Simulation summary

Task: estimate the r2SCAN+rVV10 result for orthorhombic AcTeI in Pmmn.
Answer: formation energy per atom -1.79 eV per atom

Task: estimate the HSE06 result for trigonal Tl3NpBr2F6 in P-3m1.
Answer: calculated VBM–CBM gap 1.10 eV